DFT results

## VCrPd6 (P4/mmm, no. 123)
DFT (r2SCAN) results
g(E_F): 1.00 per eV per atom

## LaCoAs2 (Cmmm, no. 65)
DFT (r2SCAN) results
theoretical bandgap: 0.00 eV